First-principles data

MgCp2 adsorbed on hydroxylated bixbyite Y2O3(111), with 3.1 bridging OH per nm², coverage 0.52 per nm², intact | r2SCAN+rVV10 (remark: not checked against measurements; partly dissociated, with a bond stretched by over 18%) | adsorption energy (negative if bound): -1.84 eV
SiF₃I on the Si-terminated (021) facet of TiSi₂ in the C49 structure (axis convention a < c < b) | rev-vdW-DF2 (remark: this method missed its lab check) | adsorption energy (negative if bound): -0.30 eV | formation energy (against HF(g), SiH4(g), HI(g) and H2(g)): -4.73 eV
SiMe3(OMe) adsorbed on amorphous SiO2 with 4.1 Si-CH3 per nm², coverage 0.69 per nm², intact | rev-vdW-DF2//r2SCAN+rVV10 (remark: not checked against measurements; one small patch, and a learned potential made the glass) | adsorption energy (negative if bound): -0.51 eV
RuCp2 adsorbed on aminated monoclinic HfO2(001), with 3.8 bridging NH2 and 3.8 bridging OH per nm², molecular adsorption, coverage 0.95 nm⁻² | HSE06-D3//r2SCAN+rVV10 (remark: not checked against measurements; the surface is metastable, as it has a lower form) | adsorption energy (negative if bound): -0.84 eV
Zn(C2H5)(hfac) adsorbed on Cu(111), hfac: hexafluoroacetylacetonate | rev-vdW-DF2 (remark: this method missed its lab check) | adsorption energy (negative if bound): -1.12 eV | formation energy (against Zn(s), CH4(g), H2O(g), HF(g) and H2(g)): 10.15 eV
AlCl(ads) on (Al,Ni)-terminated NiAl(110) with O preadsorbed at 10.7 nm⁻², supercell area of 0.94 nm² | optB88-vdW//rev-vdW-DF2 (remark: the same calculation in rev-vdW-DF2 missed its lab check on clean surfaces) | adsorption energy (negative if bound): -3.77 eV | change in adsorption energy from the clean surface (positive if weaker): -1.51 eV
EtSH adsorbed on fluorinated monoclinic ZrO2(-111), with 18.0 F per nm², molecular adsorption, coverage 0.75 nm⁻² | HSE06-D3//r2SCAN+rVV10 (remark: not checked against measurements; the surface is metastable, as it has a lower form; a bond of the surface opens) | adsorption energy (negative if bound): -1.05 eV
Ir(EtCp)(chd) adsorbed on Ir(111) precovered with 5.0 O per nm², 1.61 nm² cell, chd: 1,3-cyclohexadiene | optB88-vdW//rev-vdW-DF2 (remark: the same calculation in rev-vdW-DF2 missed its lab check on clean surfaces; an adsorbed state may be short-lived) | adsorption energy (negative if bound): -1.48 eV | change in adsorption energy from the clean surface (positive if weaker): -0.08 eV
SiCl₄ adsorbed on the hydroxylated α-Al₂O₃ (0001) surface (15.3 bridging OH nm⁻²), molecular adsorption, coverage 0.73 nm⁻² | r2SCAN+rVV10 (remark: not checked against measurements) | adsorption energy (negative if bound): -0.45 eV
W(110) with adsorbed SiF₃CH₃ | optB88-vdW//rev-vdW-DF2 (remark: the same calculation in rev-vdW-DF2 missed its lab check) | adsorption energy (negative if bound): -0.39 eV | formation energy (against CH4(g), SiH4(g), HF(g) and H2(g)): -4.41 eV
Pt(MeCp)Me3 adsorbed on bare Si(100), with buckled dimers (p(2×2)), coverage 0.85 per nm², intact | RPBE-D3//r2SCAN+rVV10 (remark: the same calculation in r2SCAN+rVV10 missed its lab check; partly dissociated, with a bond stretched by over 18%; at best metastable, as a reacted form is lower in r2SCAN+rVV10) | adsorption energy (negative if bound): -1.58 eV
NH₃ on the rutile SnO₂(110) facet, hydroxylated with 4.7 terminal and 4.7 bridging OH per nm², molecular adsorption, coverage 0.78 nm⁻² | RPA+rSE@PBEsol//r2SCAN+rVV10 (remark: not checked against measurements; depends on the slab's thickness; at best metastable, as a reacted form is lower in r2SCAN+rVV10) | adsorption energy (negative if bound): -0.57 eV
Ti(NMe2)4 adsorbed on bare InP(110), molecular adsorption, coverage 0.68 nm⁻² | RPBE-D3//r2SCAN+rVV10 (remark: the same calculation in r2SCAN+rVV10 missed its lab check) | adsorption energy (negative if bound): -1.14 eV
HfBr₄ on β-Si₃N₄(0001) (6.0 F/nm², 6.0 NH/nm²), molecular adsorption, coverage 0.67 nm⁻² | RPBE-D3//r2SCAN+rVV10 (remark: not checked against measurements) | adsorption energy (negative if bound): -0.49 eV
cyclo[CH(CH₂CH₃)CH₂CH₂CH₂CH₂] surface species on ruthenium (101̄1) | r2SCAN+rVV10//rev-vdW-DF2 (remark: the same calculation in rev-vdW-DF2 missed its lab check) | adsorption energy (negative if bound): -1.12 eV | formation energy (against CH4(g) and H2(g)): 4.15 eV
WF₆ adsorption complex on an isolated two-dimensional WS₂ single layer, molecular adsorption, coverage 0.72 nm⁻² | HSE06-D3//r2SCAN+rVV10 (remark: not checked against measurements) | adsorption energy (negative if bound): -0.46 eV